Relaxed structures from a DFT study of the aqueous equilibrium [Mn(C4H4O6)(H2O)3] ⇌ [Mn(C4H3O6)(H2O)3]⁻ + H⁺; ligand, in any protonation state: L-tartrate

They can include metastable forms and fragments. Learned potentials proposed many of the starting structures.

A dissolved species (4 C, 11 H, 1 Mn and 10 O atoms, charge -1, sextet), relaxed in B3LYP-D4 in a continuum of water:
26
pbc="F F F"
Mn -0.568 2.22 0.382
O -0.392 0.38 1.425
C 0.615 -0.392 1.363
O 1.807 -0.051 1.546
C 0.341 -1.848 0.969
O 1.529 -2.614 1.022
C -0.287 -1.871 -0.435
O 0.533 -1.16 -1.355
C -0.507 -3.314 -0.947
O -1.208 -4.078 -0.243
O 0.037 -3.587 -2.052
H -0.4 -2.261 1.674
H -1.277 -1.39 -0.37
O 0.174 1.499 -1.557
O -2.624 1.434 -0.177
O -1.269 4.064 0.57
O 1.553 2.602 1.115
H -0.644 4.717 0.912
H 1.021 1.881 -1.835
H -3.083 1.897 -0.896
H 1.861 1.683 1.33
H 2.254 -1.978 1.167
H 0.687 -1.792 -2.09
H -2.645 0.495 -0.424
H 2.178 2.95 0.46
H 0.314 0.514 -1.552

A dissolved species (4 C, 9 H, 1 Mn and 9 O atoms, charge -1, sextet), relaxed in B3LYP-D4 in a continuum of water:
23
pbc="F F F"
Mn 0.236 -0.498 -0.896
O 1.053 1.507 -0.433
C 1.263 1.619 0.824
O 1.651 2.669 1.384
C 0.971 0.353 1.673
O 1.125 -0.809 0.932
C -0.472 0.444 2.275
O -0.528 1.368 3.348
C -1.567 0.778 1.242
O -1.606 0.1 0.166
O -2.364 1.698 1.537
H 1.65 0.387 2.549
H -0.689 -0.575 2.646
O -0.846 0.18 -2.762
O -0.442 -2.618 -1.316
O 1.978 -0.975 -2.276
H 2.506 -0.205 -2.541
H -1.79 0.364 -2.633
H -1.334 -2.69 -1.694
H -0.451 -3.199 -0.538
H 1.764 -1.431 -3.106
H -1.305 1.93 3.158
H -0.803 -0.398 -3.541

A dissolved species (4 C, 11 H, 1 Mn and 10 O atoms, charge -1, sextet), relaxed in B3LYP-D4 in a continuum of water:
26
pbc="F F F"
Mn -1.076 -0.359 -0.684
O 1.359 -1.97 2.331
C 0.643 -1.32 1.537
O 0.189 -1.781 0.435
C 0.267 0.148 1.86
O -0.823 0.569 1.124
C 1.511 1.095 1.66
O 2.457 0.931 2.705
C 2.203 0.888 0.302
O 3.277 0.241 0.312
O 1.644 1.349 -0.741
H 0.076 0.189 2.953
H 1.109 2.12 1.705
O 0.53 -0.549 -2.312
O -0.88 1.809 -1.575
O -1.951 -2.239 -1.583
O -3.281 0.145 -0.825
H 3.19 0.419 2.313
H 1.197 0.076 -1.936
H 0.956 -1.42 -2.291
H 0.026 1.917 -1.192
H -1.441 2.422 -1.075
H -1.298 -2.933 -1.768
H -2.46 -2.143 -2.403
H -3.54 0.943 -0.337
H -3.886 -0.549 -0.516

A dissolved species (4 C, 7 H, 1 Mn and 8 O atoms, charge -1, sextet), relaxed in B3LYP-D4 in a continuum of water:
20
pbc="F F F"
Mn -0.835 1.392 -0.436
O 1.208 1.223 0.199
C 1.776 0.084 0.079
O 2.859 -0.236 0.597
C 1.017 -0.972 -0.755
O 0.121 -0.347 -1.677
C 0.172 -1.928 0.12
O 1.015 -2.859 0.759
C -0.739 -1.233 1.157
O -1.437 -0.24 0.77
O -0.757 -1.718 2.303
H 1.747 -1.589 -1.298
H -0.51 -2.445 -0.582
O -1.351 2.853 1.18
O -1.764 2.374 -1.877
H 0.626 0.007 -2.426
H 0.692 -2.909 1.681
H -1.274 3.794 0.953
H -0.869 2.752 2.017
H -1.697 1.995 -2.765

A dissolved species (4 C, 11 H, 1 Mn and 10 O atoms, charge -1, sextet), relaxed in B3LYP-D4 in a continuum of water:
26
pbc="F F F"
Mn 0.186 -1.047 -1.367
O -1.271 -0.107 0.04
C -1.199 1.13 0.308
O -1.419 2.063 -0.502
C -0.736 1.508 1.72
O -1.19 2.798 2.085
C 0.82 1.436 1.845
O 1.197 1.527 3.206
C 1.371 0.16 1.196
O 1.531 0.18 -0.062
O 1.568 -0.831 1.94
H -1.156 0.784 2.434
H 1.234 2.309 1.319
O -0.411 0.745 -2.674
O 1.493 -1.837 -2.687
O -1.654 -2.175 -2.101
O 0.513 -2.679 0.221
H 1.368 -1.568 -3.608
H -0.846 1.37 -2.042
H -2.362 -2.268 -1.444
H 1.104 -3.382 -0.091
H 1.232 0.616 3.547
H -1.233 3.32 1.263
H 0.336 1.233 -3.053
H 1.012 -2.209 0.933
H -1.489 -3.074 -2.426

A dissolved species (4 C, 11 H, 1 Mn and 10 O atoms, charge -1, sextet), relaxed in B3LYP-D4 in a continuum of water:
26
pbc="F F F"
Mn -0.955 0.188 0.494
O 1.787 2.494 0.046
C 2.219 1.669 -0.819
O 3.41 1.634 -1.22
C 1.24 0.633 -1.448
O -0.102 0.881 -1.225
C 1.628 -0.792 -0.942
O 1.061 -0.995 0.363
C 1.136 -1.877 -1.919
O 1.745 -1.934 -3.014
O 0.176 -2.633 -1.585
H 1.489 0.652 -2.527
H 2.721 -0.889 -0.884
O -0.242 1.993 1.574
O -1.127 -0.672 2.58
O -3.018 1.043 0.347
O -1.826 -1.755 -0.161
H -3.749 0.488 0.663
H -1.606 -1.514 2.637
H -2.58 -1.681 -0.767
H 0.107 1.862 2.469
H 1.688 -0.682 1.034
H -3.153 1.908 0.767
H -1.529 -0.103 3.256
H 0.553 2.226 0.99
H -1.074 -2.145 -0.706

A dissolved species (4 C, 9 H, 1 Mn and 9 O atoms, charge -1, sextet), relaxed in B3LYP-D4 in a continuum of water:
23
pbc="F F F"
Mn 1.192 -0.815 0.321
O 0.502 -0.18 2.31
C -0.541 0.552 2.32
O -0.928 1.259 3.267
C -1.345 0.58 1.002
O -1.145 -0.696 0.386
C -0.794 1.7 0.101
O 0.615 1.498 -0.027
C -1.482 1.699 -1.287
O -0.756 1.382 -2.274
O -2.694 2.002 -1.317
H -2.408 0.758 1.211
H -0.997 2.67 0.585
O 0.769 -0.893 -1.898
O 0.826 -3.002 0.655
O 3.185 -0.78 0.409
H -0.049 -3.324 0.384
H 1.555 -0.867 -2.465
H 3.652 -0.738 -0.437
H 1.461 -3.618 0.256
H 0.844 1.694 -0.955
H 0.239 -0.091 -2.139
H -1.699 -0.791 -0.406

A dissolved species (4 C, 9 H, 1 Mn and 9 O atoms, charge -1, sextet), relaxed in B3LYP-D4 in a continuum of water:
23
pbc="F F F"
Mn 0.174 -0.987 -0.458
O -1.895 -0.602 -1.16
C -2.11 0.657 -1.083
O -3.229 1.197 -1.217
C -0.861 1.525 -0.762
O 0.299 0.916 -1.227
C -0.797 1.681 0.782
O -0.8 0.359 1.337
C 0.484 2.439 1.184
O 1.378 1.778 1.795
O 0.546 3.653 0.883
H -1.027 2.531 -1.192
H -1.671 2.244 1.15
O -0.458 -2.806 0.641
O 1.138 -2.213 -2.026
O 1.959 -0.744 0.9
H 1.6 -1.726 -2.728
H 1.855 0.181 1.252
H -1.19 -3.316 0.258
H -0.194 0.364 2.099
H 0.223 -3.46 0.865
H 1.756 -2.909 -1.747
H 2.818 -0.761 0.452

A dissolved species with 12 outer waters (4 C, 35 H, 1 Mn and 22 O atoms, charge -1, sextet), relaxed in B3LYP-D4 in a continuum of water:
62
pbc="F F F"
Mn 0.123 -0.088 -0.767
O -1.714 0.255 0.489
C -2.045 1.423 0.873
O -2.44 2.346 0.127
C -1.873 1.734 2.364
O -2.72 2.789 2.77
C -0.388 2.09 2.692
O -0.21 2.175 4.095
C 0.58 1.093 2.049
O 0.881 1.295 0.832
O 0.964 0.112 2.731
H -2.137 0.839 2.946
H -0.186 3.089 2.281
O -0.703 1.676 -1.909
O 1.782 -0.428 -1.958
O -1.011 -1.64 -1.972
O 0.708 -1.722 0.718
H 1.772 0.066 -2.797
H -1.38 2.11 -1.342
H -1.751 -2.014 -1.439
H 1.459 -2.316 0.453
H -0.135 1.272 4.45
H -2.819 3.381 2.003
H -0.004 2.345 -2.141
H 0.999 -1.225 1.518
H -0.373 -2.358 -2.179
O 1.393 -2.916 -2.515
H 1.617 -1.924 -2.383
H 1.707 -3.156 -3.399
O -3.018 -2.086 -0.144
H -2.753 -1.171 0.101
H -2.543 -2.634 0.526
O -1.186 0.185 -4.167
H -1.186 -0.637 -3.637
H -1.181 0.863 -3.454
O 2.632 -3.411 -0.164
H 2.256 -3.408 -1.081
H 2.487 -4.309 0.171
O 1.384 3.162 -2.715
H 2.013 2.984 -1.972
H 1.57 2.48 -3.395
O -0.936 -1.564 4.048
H -0.296 -0.942 3.646
H -1.146 -2.185 3.321
O 1.456 0.989 -4.498
H 1.854 0.812 -5.363
H 0.532 0.642 -4.543
O -1.346 -3.195 1.737
H -1.116 -4.135 1.791
H -0.562 -2.748 1.328
O 2.925 2.666 -0.472
H 2.187 2.334 0.082
H 3.455 1.849 -0.633
O 4.088 0.185 -0.921
H 4.156 -0.267 -0.067
H 3.194 -0.107 -1.308
O -5.755 -2.407 -0.045
H -6.01 -2.741 -0.918
H -4.775 -2.3 -0.096
O 2.203 3.476 4.643
H 1.979 4.286 5.125
H 1.339 3.035 4.483

A dissolved species with 12 outer waters (4 C, 35 H, 1 Mn and 22 O atoms, charge -1, sextet), relaxed in B3LYP-D4 in a continuum of water:
62
pbc="F F F"
Mn -0.279 -0.055 -0.537
O -2.019 0.728 0.673
C -2.149 1.974 0.892
O -2.371 2.843 0.019
C -1.938 2.438 2.336
O -2.554 3.687 2.575
C -0.417 2.518 2.688
O -0.251 2.69 4.081
C 0.341 1.289 2.18
O 0.699 1.293 0.962
O 0.521 0.338 2.98
H -2.392 1.696 3.011
H -0.011 3.409 2.187
O -0.803 1.621 -1.937
O 1.324 -0.764 -1.656
O -1.889 -1.289 -1.457
O 0.084 -1.661 1.082
H 1.554 -0.278 -2.467
H -1.457 2.172 -1.451
H -2.565 -1.603 -0.816
H 0.848 -2.195 0.752
H -0.217 1.801 4.478
H -2.548 4.168 1.727
H -0.029 2.215 -2.149
H 0.407 -1.141 1.852
H -1.559 -2.046 -1.978
O -0.121 -2.453 -3.177
H 0.392 -3.161 -3.592
H 0.514 -1.938 -2.602
O 1.398 3.021 -2.588
H 1.708 2.306 -3.188
H 1.947 2.932 -1.769
O 4.252 -1.706 1.198
H 3.813 -1.373 2.016
H 3.56 -2.23 0.738
O -0.805 0.071 -4.34
H -0.67 -0.85 -4.029
H -0.983 0.582 -3.522
O 2.77 2.679 -0.22
H 3.255 1.835 -0.398
H 1.991 2.364 0.287
O 1.846 0.772 -4.139
H 2.395 0.606 -4.92
H 0.922 0.529 -4.394
O -3.635 -1.497 0.685
H -3.179 -0.638 0.831
H -3.138 -2.139 1.248
O 3.047 -0.68 3.467
H 2.917 -1.336 4.168
H 2.144 -0.342 3.266
O -1.978 -3.157 2.117
H -1.939 -4.056 1.757
H -1.185 -2.697 1.746
O 2.155 -2.822 -0.25
H 1.942 -2.118 -0.93
H 2.035 -3.677 -0.689
O 3.779 0.202 -0.795
H 4.048 -0.376 -0.044
H 2.896 -0.16 -1.062
O -6.293 -1.307 1.373
H -5.343 -1.389 1.113
H -6.787 -1.643 0.611

A dissolved species with 12 outer waters (4 C, 33 H, 1 Mn and 21 O atoms, charge -1, sextet), relaxed in B3LYP-D4 in a continuum of water:
59
pbc="F F F"
Mn 0.03 -0.566 -0.362
O 0.826 1.282 0.564
C 0.899 1.211 1.835
O 1.259 2.161 2.571
C 0.471 -0.134 2.458
O 0.679 -1.179 1.564
C -1.03 -0.066 2.885
O -1.192 0.722 4.049
C -1.973 0.425 1.772
O -1.873 -0.091 0.622
O -2.807 1.313 2.084
H 1.043 -0.266 3.395
H -1.315 -1.114 3.093
O -0.83 0.256 -2.28
O -0.735 -2.598 -0.976
O 1.899 -0.921 -1.566
H 2.441 -0.12 -1.807
H -1.824 0.284 -2.255
H -1.72 -2.55 -1.096
H -0.578 -3.164 -0.175
H 1.623 -1.332 -2.41
H -1.937 1.323 3.858
H -0.592 -0.402 -2.966
O 1.843 1.938 5.237
H 1.62 1.98 4.274
H 2.728 2.325 5.299
O -0.15 -3.699 1.438
H 0.711 -4.156 1.317
H 0.113 -2.757 1.647
O -4.304 1.994 -0.093
H -3.757 1.77 0.707
H -4.094 2.919 -0.291
O -3.522 0.337 -2.087
H -4.031 0.57 -2.878
H -3.82 0.964 -1.372
O 2.474 -4.654 1.018
H 2.578 -5.051 0.14
H 2.76 -3.708 0.906
O 3.064 -1.997 0.828
H 2.204 -1.652 1.223
H 2.951 -1.756 -0.111
O 1.74 3.16 -1.121
H 1.395 2.511 -0.452
H 1.034 3.184 -1.809
O -3.403 -2.316 -1.335
H -3.763 -2.85 -2.059
H -3.518 -1.378 -1.624
O 1.705 4.624 1.348
H 1.737 4.359 0.407
H 1.546 3.766 1.808
O 0.243 -2.058 -3.509
H 0.208 -2.667 -4.261
H -0.116 -2.546 -2.736
O 3.401 1.248 -2.124
H 2.851 2.016 -1.817
H 3.53 1.39 -3.074
O -0.285 2.883 -2.991
H -0.458 1.93 -2.802
H 0.023 2.905 -3.909

A dissolved species with 12 outer waters (4 C, 33 H, 1 Mn and 21 O atoms, charge -1, sextet), relaxed in B3LYP-D4 in a continuum of water:
59
pbc="F F F"
Mn 0.08 -0.408 -0.79
O 0.863 1.366 0.318
C 0.837 1.217 1.579
O 1.204 2.098 2.397
C 0.287 -0.133 2.089
O 0.528 -1.139 1.16
C -1.242 -0.015 2.381
O -1.48 0.735 3.558
C -2.069 0.564 1.218
O -1.891 0.1 0.057
O -2.897 1.465 1.51
H 0.763 -0.343 3.064
H -1.588 -1.056 2.521
O -0.609 0.725 -2.61
O -0.743 -2.343 -1.559
O 2.047 -0.715 -1.787
H 2.416 0.052 -2.298
H -1.598 0.788 -2.71
H -1.68 -2.244 -1.877
H -0.757 -2.935 -0.761
H 2.032 -1.503 -2.374
H -2.2 1.36 3.341
H -0.274 0.381 -3.452
O 2.16 1.528 4.884
H 1.789 1.729 3.987
H 2.384 2.393 5.26
O -4.285 2.251 -0.693
H -3.773 1.99 0.12
H -4.128 3.201 -0.797
O 3.004 1.544 -2.934
H 2.954 1.604 -3.9
H 2.3 2.157 -2.6
O 2.236 -4.28 -0.308
H 2.047 -4.04 -1.238
H 2.6 -3.447 0.078
O -3.29 0.823 -2.758
H -3.685 1.169 -3.572
H -3.669 1.368 -2.014
O -0.308 -3.633 0.789
H 0.545 -4.004 0.47
H -0.056 -2.715 1.095
O -3.271 -1.914 -2.387
H -3.506 -2.332 -3.23
H -3.344 -0.943 -2.551
O 1.495 -3.19 -2.844
H 1.43 -3.558 -3.737
H 0.572 -2.982 -2.558
O 3.03 -1.798 0.682
H 2.102 -1.547 0.979
H 3.058 -1.377 -0.199
O 0.92 2.99 -1.864
H 0.994 2.617 -0.955
H 0.263 2.385 -2.267
O -0.121 0.324 5.973
H -0.685 0.422 5.178
H 0.722 0.744 5.691
O 1.989 4.481 1.275
H 1.699 3.61 1.646
H 1.8 4.413 0.327
